Simulation summary

compound	space group	system	method	result
alpha-Sn	Fd-3m	+0.8% biaxial strain in the (110) plane	DFT-r2SCAN	D(E) averaged from about 0.2 eV below to about 0.2 eV above E_F 0.035 states/eV per atom; strain energy 1.258 meV/atom; direction-averaged in-plane stress σ_ip (positive for tension) 0.691 GPa
trigonal CSi3	P3m1, #156	-	revPBE	D(E) averaged from about 0.2 eV below to about 0.2 eV above E_F 0.257 states/eV per atom
trigonal SrSn2P2	P-3m1, #164	-	WC	D(E) averaged from about 0.2 eV below to about 0.2 eV above E_F 0.478 states/eV per atom
purple plague (AuAl2)	Fm-3m, #225	+1.6% biaxial strain in (110), no Poisson relaxation	PBE+SOC	D(E) averaged from about 0.2 eV below to about 0.2 eV above E_F 0.293 states/eV per atom; ⟨v_F⟩ 10.20 10⁵ m/s